crystal & symmetry & case & theory & remark & result & experiment \\
\hline
dititanium nitride & P42/mnm & cobalt at an interstitial site (Co_i) & r2SCAN & not checked against measurements & solution energy of Co relative to bulk Co 3.02 eV & - \\
monoclinic HfO2 & P21/c & N on O's site, on the O site with 3 Hf neighbours at a mean 2.08 Å, net spin 0 μB at charge +1 and 1 μB at charge 0 & HISS & one charge is never the lowest (negative U); a lower electronic state was found; one vibration describes it poorly; such values missed their lab check & Huang–Rhys factor for lattice relaxation after the charge-state change 0 → +1, evaluated in charge state +1 34; effective vibrational quantum ħΩ at charge +1 along the generalized coordinate Q between charge states +1 and 0 73 meV; effective vibrational quantum ħΩ at charge 0 along the generalized coordinate Q between charge states +1 and 0 38 meV & - \\
IGZO & P2/m & oxygen interstitial (O_i), Ga and Zn ordered in rows, charge +1, spin 1/2, about Cs symmetry, nucleus: O with 1 Zn at 2.00 Å and 3 In at 2.15 to 2.18 Å, 3.8 Å from the atom with the most spin, mean of 2 alike & r2SCAN on HSE06 geometries & the state is in doubt; in a test radical the isotropic part was over 25% off the all-electron value & ¹⁷O hyperfine coupling (A_xx + A_yy + A_zz)/3 -6.64 MHz; ¹⁷O anisotropic HFCC A_aniso (A∥ = A_iso + 2A_aniso) -6.85 MHz & - \\
4H-SiC(0001) with each outermost Si capped by one OH & - & F atom (bonded to Si of the surface; accepting an H bond from O) of reacted F2 (split into F (on Si) and HF (with H from the slab, with no bond to the surface)), θ = 1.02 nm⁻² & PBEsol ΔSCF on r2SCAN+rVV10 geometries & an idealized termination; other products may be lower & F 1s core ionization energy (relative to the vacuum level of the surface with no adsorbate, calibrated using one experimental peak) 690.80 eV & - \\
a-SiO2 with CH3 bonded to surface Si at 4.1 groups/nm² & - & C atom (in a molecule with no bond to the surface; bonded to 3 C and Hf; one of 2 alike) of intact adsorbed Hf(MeCp)2Me(OMe), θ = 0.69 nm⁻² & r2SCAN ΔSCF on r2SCAN+rVV10 geometries & its lab check passed, but had no case like this; one small patch, and a learned potential made the glass & C 1s core ionization energy (relative to the vacuum level of the surface with no adsorbate, calibrated using one experimental peak) 289.12 eV & - \\
cyclo[C(CH2CH3)CH2CH2CH2CH2]* + * → cyclo[C(CH2CH3)CH2CH2CH2CH]* + H* over Ru(0001) & - & - & r2SCAN+rVV10//rev-vdW-DF2 & not checked against measurements & reaction energy with each species adsorbed separately -0.90 eV & - \\
gaseous WEt5 & - & - & PBE0-D3(BJ) & - & minimum W-C distance from the central atom to a ligand 2.123 angstrom; longest W-C bond length, centre to ligand 2.153 angstrom; IAO net atomic charge on the central tungsten atom 1.25 e; net atomic charge of the central tungsten atom by Bader partitioning 1.89 e & - \\
amorphous Al2O3/amorphous InGa3Zn2O8 heterostructure & - & O vacancy (charge 0; 5.2 Å into the amorphous Al2O3 from the interface; nearest its centre are Al at 1.6 Å, Al at 2.0 Å and Al at 2.1 Å) in a stack & PBEsol on HSE06 geometries & atoms' shifts narrowly missed their lab check; one small model of the interface & initial-state O 1s XPS shift produced by the defect at a single atomic site 3.1 Å from its center -0.08 eV; initial-state O 1s XPS shift produced by the defect at a single atomic site 3.2 Å from its center -0.07 eV; initial-state Al 2p XPS shift produced by the defect at a single atomic site 3.4 Å from its center 0.08 eV; initial-state Al 2p XPS shift produced by the defect at a single atomic site 3.7 Å from its center -0.05 eV; initial-state O 1s XPS shift produced by the defect at a single atomic site 3.8 Å from its center 0.03 eV & - \\
Y-doped m-HfO2 (P21/c), 6.25 cat% Y, with 1.56% compensating O vacancies & - & epitaxially strained to the (001) plane of the polar phase at -2% biaxial strain, in its own lowest-energy orientation, single Hf30Y2O63 SQS & PBEsol & not checked against measurements & calculated band-gap energy (counting any defect levels) 3.58 eV & - \\
silicon & - & aluminum at an interstitial site (Al_i) & DD-RSH-CAM & a charge may not be stable; a lower state may be missing; this method missed its lab check & E(+2/+1) - E_VBM 0.13 eV; E_CBM - E(+2/+1) 0.96 eV & Si (Fd-3m): defect level above the valence band 0.17 eV (for Al, interstitial Al, double donor, second donor level (+/++)) \\
bixbyite indium oxide & Ia-3 & sulfur replacing oxygen (S_O), charge state 0 & r2SCAN & such values missed their lab check, which had only other elements & initial-state chemical shift of the In 3d binding energy with respect to the defect-free host, averaged over 3 atoms located 2.4 Å from the center of the defect 0.22 eV; ΔE_B(In 3d) w.r.t. perfect bulk (initial-state approx., 1 atom, 2.5 Å from defect center) 0.25 eV & - \\
the reaction NHNH* → 2 NH* on Mo(111) & - & - & harmonic transition-state theory on optB88-vdW//rev-vdW-DF2 & the same calculation in rev-vdW-DF2 missed its lab check on barriers & log10 k_f(200 °C) in s⁻¹ 11.1; log10 k_f(300 °C) in s⁻¹ 11.4; log10 k_f(400 °C) in s⁻¹ 11.7; log10 of the reverse reaction rate per site in s⁻¹ at unit coverages and 300 °C -6.9; log10 of the reactive sticking coefficient at 300 °C 0.0 & - \\
gas-phase ion-pair formation e⁻ + OMCTS → C7H21O4Si4⁺ (SMILES C[Si]1O[Si](C)(C)O[Si](C)(C)O[Si](C)(C)O1) + CH3⁻ + e⁻ & - & parent molecule: octamethylcyclotetrasiloxane & r2SCAN-D4//ωB97X-D3(BJ) & not checked against measurements & 0 K thermochemical limit for the reaction 9.54 eV & - \\
amorphous In-Ga-O with In:Ga = 2:1 & - & O atom (bonded to 3 In and 1 Ga; 3.86 Å from the defect) (the lower in coupling of 2 such) at interstitial H (charge -1; as a hydroxyl; nearest metals Ga at 2.3 Å, In at 2.6 Å, Ga at 2.7 Å, In at 3.0 Å and Ga at 3.5 Å) & HSE06 on r2SCAN geometries & such values missed their lab check; a learned potential made the glass; it may ionize in a larger cell; metals trap two of the electrons, and in HSE06 such forms are almost never as stable as charge +1; includes a lasting rearrangement of the glass & ¹⁷O quadrupolar coupling constant C_Q -2.21 MHz & - \\
monoclinic (P21/c) Hf0.5Zr0.5O2 with Y on 6.25% of the cation sites, Ti on 3.12% of the cation sites and compensating vacancies on 1.56% of the O sites & - & stress-free, one quasi-random Zr15Hf14Y2TiO63 cell & r2SCAN+rVV10 & not checked against measurements & shortest lattice parameter of the pseudocubic cell 5.139 angstrom; middle pseudocubic lattice parameter 5.209 angstrom; longest cell edge in the pseudocubic setting 5.283 angstrom & - \\
N2 on amorphous Al2O3 with 7.2 OH/nm² & - & adsorbed without dissociation, 0.90/nm² & r2SCAN+rVV10 & not checked against measurements; one small patch, and a learned potential made the glass; the surface is metastable, as it has a lower form & energy of adsorption, negative when adsorption is favorable -0.22 eV & - \\